Computed values

hexagonal barium titanate in P63/mmc, (10-12) slab, outermost layer 2 O, subsurface a half layer of Ba4O4, Ti and O, from the bulk band edges
functional: r2SCAN
EA: 3.10 eV
observed: BaTiO3 (phase not stated): electron affinity 3.82 eV (conduction band minimum relative to vacuum)

ReO2F3 in P21/c, (10-4) surface, ending in OF (out of ReO2F2) over ReOF (out of ReO2F2) and F, from the bulk band edges
functional: r2SCAN+rVV10
EA: 5.42 eV

rhombohedral cobalt hexafluorozirconate in R-3, (10-14) slab, outermost layer a half layer of F, subsurface a half layer of F and CoZrF2, from the bulk band edges
functional: r2SCAN+U
EA: 4.39 eV

monoclinic Fe2(OH)3Cl (ferrous hydroxychloride) in C2/m, (11-1) slab, outermost layer Cl, subsurface OH, from the bulk band edges
functional: r2SCAN+U
EA: 2.46 eV

Sc4O4S3 in Amm2, (100) surface, ending in half a plane of ScO over S, from the bulk band edges
functional: HSE06
EA: 3.16 eV

tetragonal MgNi2O4 in I41/a, (101) slab, outermost layer 2 O, subsurface 3 Ni, from the bulk band edges
functional: HSE06
EA: 5.57 eV

orthorhombic SrSiO3 (strontium metasilicate) in P212121, (010) slab, outermost layer O, subsurface O, from the bulk band edges
functional: r2SCAN
EA: 2.60 eV

orthorhombic ordered CaSe0.8S0.2 in Immm, (001) slab, outermost layer a half layer of CaS, subsurface CaSe, from the bulk band edges
functional: HSE06
EA: 1.95 eV

monoclinic Bi2(SeO3)2(SeO4) in C2/c, (310) slab, outermost layer Bi, subsurface BiO3, from the bulk band edges
functional: r2SCAN
EA: 2.70 eV

orthorhombic TlAgTe in Pnma, (101) slab, outermost layer Tl, subsurface Tl and Te, from the bulk band edges
functional: r2SCAN+rVV10
EA: 3.39 eV

triclinic BiRuO5 in P1, (001) slab, outermost layer O, subsurface O and O, from the bulk band edges
functional: HSE06
EA: 6.73 eV

rhombohedral AuRhS2 in R-3m, (01-12) slab, outermost layer S, subsurface AuRh, from the bulk band edges
functional: r2SCAN
EA: 4.92 eV